First-principles data

Task: estimate the r2SCAN result for La2Mg6Ag (C2/m).
Answer: average Bader charge of La 0.86 e, average Bader charge of Mg 0.32 e and average Bader charge of Ag -3.15 e